Simulation summary

Compound	Symmetry	System	Theory	Remark	Result
CaRuRhC₂(100) surface	No. 119	14.8 Å slab	HSE06	-	average DOS within approximately ±0.2 eV of the Fermi level 0.229 states/eV per atom
Mg₂HfO₄(010) surface	No. 12	8.2 Å slab	MACE-MPA-0 (machine-learned potential)	-	specific surface energy 1.33 J/m²
ScInGa₂N₄	No. 166	neutral Sc vacancy defect (VSc), supercell of 32 atoms	r²SCAN	-	average outward displacement of the defect's nearest neighbors 0.096 Å; greatest distance moved by any host atom 0.116 Å
Lu₂GeSiO₇	No. 8	neutral Lu vacancy defect (VLu), supercell of 33 atoms	BEEF-vdW	-	calculated widest band gap in the vicinity of the Fermi level 4.159 eV; calculated E_gap (HOMO-LUMO) 0.114 eV
Y₂AuZn(110) surface	No. 225	10.0 Å slab	LDA	-	average DOS within approximately ±0.2 eV of the Fermi level 0.780 states/eV per atom
HfTiMo₂N₄(010) surface	No. 12	5.8 Å slab	HISS	-	average DOS within approximately ±0.2 eV of the Fermi level 0.232 states/eV per atom
MgRh₄Zn₂In	No. 123	neutral Mg vacancy defect (VMg), supercell of 32 atoms	HSE06	doubtful	average DOS within approximately ±0.4 eV of the Fermi level 0.368 states/eV per atom
ScMo₂In₄	No. 139	-	LDA	-	cell volume per atom 19.2 Å³ per atom
Te₂As₂S	No. 166	-	PET-OMat-S+D3(BJ) (machine-learned potential)	-	elastic tensor component C44 13.80 GPa; ν_VRH 0.275
SnZrNb₂S₈	No. 156	-	rVV10	-	average DOS within approximately ±0.4 eV of the Fermi level 0.376 states/eV per atom
HfZr₂N	No. 36	-	PBEsol	-	average DOS within approximately ±0.4 eV of the Fermi level 0.662 states/eV per atom
HfSnSe₄	No. 164	-	HSE06	-	calculated widest band gap in the vicinity of the Fermi level 1.137 eV; calculated E_gap (HOMO-LUMO) 1.137 eV
Ca₂Ir₂GaSi	No. 99	neutral antisite Ir on the Ca sublattice (IrCa) (8-fold site), 24-atom simulation cell, with respect to the elemental phases	SevenNet-l3i5 (machine-learned potential)	-	ΔE_f 3.05 eV
NbRh(110) surface	No. 51	7.8 Å slab	PBEsol	-	average DOS within approximately ±0.2 eV of the Fermi level 0.891 states/eV per atom
Mn₂FeB₂(101) surface	No. 127	6.4 Å slab	BEEF-vdW	-	WF 4.50 eV
Y₂Pt₃PdGe₄	No. 115	neutral Pt vacancy defect (VPt) (4-fold site), 30-atom simulation cell, with respect to the elemental phases	r2SCAN+D3(BJ)-ATM	-	ΔE_f 1.96 eV
CrMn2Ni	P4/mmm	-	PBEsol	doubtful	compression modulus 176 GPa
InAl7P6As2	Cm	S substituting for As (site 1 of 2), 1 in 4	HSE06	doubtful	total spin magnetic moment of the cell 0.000 μB; largest atomic spin magnetic moment 0.000 μB
TiFe₂Ga	No. 225	neutral Fe vacancy defect (VFe), supercell of 32 atoms	BEEF-vdW	-	average DOS within approximately ±0.4 eV of the Fermi level 0.964 states/eV per atom; electron spin polarization in an energy window around E_F -51.89 %; largest atomic spin magnetic moment 1.104 μB
chalcopyrite ZnSnP2	I-42d	Mo substituting for Zn, 1 in 8	r²SCAN	-	lattice parameter a 5.658 Å; unit cell dimension c 11.33 Å; mean dopant–neighbour distance over the 4 closest atoms 2.333 Å; relative variation of the volume per atom 0.459 %
Zn2Mo3O8	P63mc	-	PBEsol	doubtful: this method may have relaxed the cell to another structure than the given one	E_f -1.86 eV/atom
TiSnS₃Se(110) surface	No. 44	10.1 Å slab	r²SCAN	-	mean NN distance 2.344 Å; slab thickness between the outermost nuclei 10.62 Å; shortest interatomic contact 2.208 Å
Ge₂SnTe₄	No. 2	Bi substitutional on Ge (BiGe), 1 out of 10	PBEsol	-	lattice parameter a 4.067 Å; b lattice parameter 7.124 Å; unit cell dimension c 8.221 Å; mean dopant–neighbour distance over the 6 closest atoms 3.089 Å; relative variation of the volume per atom 2.198 %
CaFeTeO₆	No. 149	neutral H interstitial (Hᵢ), supercell of 27 atoms	HSE06	-	calculated E_gap (HOMO-LUMO) 0.247 eV; total spin magnetic moment of the cell 13 μB; largest atomic spin magnetic moment 3.762 μB